{"formula": "hexagonal BaCuSb", "sg": "P63/mmc", "xc": "HSE06+SOC", "relaxation-time-normalized electrical conductivity of the undoped crystal at 300 K [×10¹⁸ per Ω m s]": 1.6, "relaxation-time-normalized electrical conductivity of the undoped crystal at 600 K [×10¹⁸ per Ω m s]": 3.6, "relaxation-time-normalized electrical conductivity of the undoped crystal at 900 K [×10¹⁸ per Ω m s]": 6.2}